Computed values

Compound	Space group	Case	Functional	Remark	Electron affinity [eV]
Al<sub>3</sub>B<sub>2</sub>As<sub>5</sub>	R3m, rhombohedral	(11-20) slab, 3.7 Å film	rev-vdW-DF2	-	4.16
Mg2CdZnTe4	R3m	(11-20) surface, 11.2 Å film	HSE06	-	3.29
CuCo<sub>2</sub>As<sub>2</sub>O<sub>8</sub>	P-1, triclinic	(001) slab, 18.7 Å film	HSE06	-	5.29
Ag<sub>2</sub>PdO<sub>2</sub>	C2/m, monoclinic	(110) slab, 11.3 Å film	HSE06	-	4.88
Ge2Bi2S5	P-3m1	sheet, 1 layer	mTASK	-	4.28
Hf<sub>2</sub>TiSe<sub>6</sub>	P-31m, trigonal	isolated sheet, 1 layer	optB86b-vdW	-	5.33
BaAgBiSe<sub>3</sub>	P2<sub>1</sub>/m, monoclinic	(010) slab, 4.3 Å film	WC	-	2.87
ordered PtSe<sub>1.4</sub>Te<sub>0.6</sub>	Cm, monoclinic	isolated sheet, 1 layer	r2SCAN+D3(BJ)	doubtful	4.64